{"compound": "orthorhombic LuSBr", "space_group": "Pmmn", "system": "P on the S site, 1/8 substitution", "method": "SevenNet-l3i5+D3(BJ) (machine-learned potential)", "substitution energy [eV]": 2.81}